DFT results

1. (010)-oriented ordered Mg<sub>0.5</sub>Zn<sub>0.5</sub>Te surface (No. 33), 17.7 Å thin film: r²SCAN ionization potential 5.78 eV
2. (100)-oriented BaSrMg<sub>2</sub>Bi<sub>4</sub> surface (No. 107), 9.3 Å thin film: HSE ionization potential 3.85 eV
3. (001)-oriented Sc<sub>2</sub>S<sub>3</sub> surface (No. 70), 21.8 Å thin film: MS0 ionization potential 5.76 eV
4. (010)-oriented double perovskite In<sub>2</sub>MnNiO<sub>6</sub> surface, 10.6 Å thin film: vdW-DF2 ionization potential 6.12 eV
5. CdAs2 (Pna21), (110) surface, 9.9 Å film: HISS ionization potential 5.09 eV
6. (11-20)-oriented SrZnO<sub>2</sub> surface (No. 166), 7.6 Å thin film: EV93 ionization potential 4.18 eV
7. (100)-oriented ordered Hg<sub>0.4</sub>Zn<sub>0.6</sub>Se surface (No. 44), 4.1 Å thin film: HISS ionization potential 6.46 eV
8. MgZn3SSe3 (Cm), (010) surface, 4.0 Å film: HSE ionization potential 6.80 eV